{"compound": "pair of neutral Zn and As atoms in vacuum", "system": "lowest electronic state found, classical scattering by the repulsive part of the potential, Zn striking As at rest, by laboratory energy", "method": "scalar-relativistic r2SCAN", "remark": "not checked against measurements", "nuclear stopping cross-section ε_n at an incident energy of 187 eV [eV Å²]": 341, "nuclear stopping cross-section ε_n at an incident energy of 562 eV [eV Å²]": 652, "nuclear stopping cross-section ε_n at an incident energy of 1873 eV [eV Å²]": 1210, "nuclear stopping cross-section ε_n at an incident energy of 5618 eV [eV Å²]": 1850}